With optB88-vdW//rev-vdW-DF2, we obtain for the reaction MoH2Cp2* → MoH2(Cp)* + (Cp)* on Si-terminated tetragonal MoSi2(112) (remark: this method puts whole depositions too far uphill; the surface itself rearranges) a reaction energy at infinite separation of the adsorbed species of -1.25 eV.